First-principles data

At the r2SCAN level, Rh2LaGeP (P4/nmm) shows an optical absorption per unit volume of a small spherical particle in water between 400 and 700 nm of 18 μm²/μm³ and an optical absorption per unit volume of a small spherical particle in water between 700 and 1350 nm of 6.4 μm²/μm³.

According to r²SCAN shifted to the HSE06 gap with spin–orbit coupling, Tl3NbS4 (thallium niobium sulfide) (I-43m) has an absorption threshold for vertical transitions at α = 10 μm⁻¹ of 3.19 eV, a direct contribution to the absorption coefficient at 589 nm of 0.00 per μm and a photovoltaic efficiency limit of a 0.5 μm film from direct optical transitions of 4.0 %.